First-principles data

When a loss peak (mostly the O-H stretch of hydrogen-bonded OH bonded to Si; the higher in wavenumber of 2 such) in the infrared difference spectrum (after less before, reacting groups only, field normal to the surface, 20 cm-1 line width) of the step O-H* + O-Hf(C5H5)(NMe2)2* → (O)2Hf(C5H5)(NMe2)* + HNMe2 (earlier: HfCp(NMe2)3 binds at O-H and loses NMe2 as HNMe2) on a-SiO2 surface at a coverage of 4.1 OH/nm² (1.5 nm² surface cell) is calculated with r2SCAN+rVV10 (remark: such values missed their lab check in r2SCAN+rVV10; one small patch, and a learned potential made the glass; the product may have lower forms), the ν̃_harm is 3534 1/cm.